Computed values

* Ba2O6TiZr (space group P4mm, tetragonal): rSCAN (remark: doubtful: it includes the strain energy of another functional's geometry) total energy with respect to the P4/mmm structure 5.82 meV per atom